First-principles data

1. dication [Ni(C$_{6}$H$_{5}$N$_{3}$)$_{2}$(H$_{2}$O)$_{4}$]²⁺ in water, octahedral, triplet, ligand bound by 2 ring N, protonated at ring N ×2; ligand, in any protonation state: benzotriazole: ωB97M-V/SMD//B3LYP-D4 with no outer waters partial charge on Ni from IAO population analysis 1.37 e, mean intrinsic atomic orbital charge per benzotriazole ligand 0.14 e, ⟨q$_{IAO}$⟩ of the H₂O ligands 0.09 e, most positive H atomic charge (IAO) 0.434 e, net spin population (α − β) on Ni 1.75